We ran PBEsol on the PoSe3(001) surface (space group Im-3m) (d_slab = 14.7 Å) and found that its workfunction is 4.85 eV.
We ran LDA on the NbRuP(001) surface (space group Pnma) (d_slab = 3.6 Å) and found that its workfunction is 4.17 eV.
We ran LDA on the InAl8(001) surface (space group I4/mmm) (d_slab = 4.0 Å) and found that its workfunction is 4.53 eV.
We ran r2SCAN on the CoPtCu(110) surface (space group P4mm) (d_slab = 5.7 Å) and found that its workfunction is 5.02 eV.